Within Meep, on r²SCAN with the gap of HSE06, monoclinic Cu2SiS3 (Cc) (gap: HSE06, wavelength: 237, period: 100, width: 30, height: 150) is found to have a wire-grid PER at 237 nm of 49.8 dB and a TM transmittance of the wire-grid polarizer at 237 nm of 38 %.